Simulation summary

[PBEsol] orthorhombic ordered ZnS0.75Te0.25 [Amm2, no. 38], neutral tellurium antisite on the sulfur site (site 2 of 2), 32-atom cell: calculated widest band gap in the vicinity of the Fermi level = 0.812 eV, calculated gap between the highest occupied and lowest unoccupied levels = 0.812 eV
[PET-MAD-S 1.6 (machine-learned potential)] rhombohedral ordered PdBiTe0.25Se0.75 [R3, no. 146]: S-wave velocity of the polycrystalline material = 1.692 km s⁻¹, Debye temperature from elastic wave velocities = 197.1 K
[PBEsol] orthorhombic AlNaP2S6 [Fdd2, no. 43], neutral native sodium interstitial, 40-atom cell: calculated widest band gap in the vicinity of the Fermi level = 2.448 eV, calculated gap between the highest occupied and lowest unoccupied levels = 0.000 eV
[HSE06] trigonal Rh2CaO6 [P-31m, no. 162], neutral native rhodium interstitial, 27-atom cell, from the pure elements (remark: doubtful: it includes the strain energy of another functional's geometry): E_f = -3.11 eV
[r²SCAN+rVV10+SOC] tetragonal Ni4CoFeS8 [I-4m2, no. 119], nitrogen dopant on a sulfur site (next to 1 Co and 3 Ni), 1 in 16 (remark: doubtful: it includes the strain energy of another functional's geometry): substitution energy E_sub = 2.50 eV
[r²SCAN+rVV10] B2 CoFe [Pm-3m], Zn substituting for Fe, 1 in 16: electronic density of states near the Fermi level (within about 0.4 eV) = 0.318 states/eV per atom, near-EF spin polarization = -14.68 %, total spin moment per cell = 72.58 μ_B, maximum atom-resolved spin moment = 3.081 μ_B
[TM] rhombohedral Al6C3N2 [R-3m, no. 166], beryllium dopant on an aluminum site (next to 1 N), 1 in 24 (remark: doubtful: it includes the strain energy of another functional's geometry): substitution energy E_sub = -0.04 eV
[PBEsol] Ba4SrGaAl5 [P-6m2], neutral Al vacancy (3-fold site), 33-atom cell, from the pure elements: E_f = 1.07 eV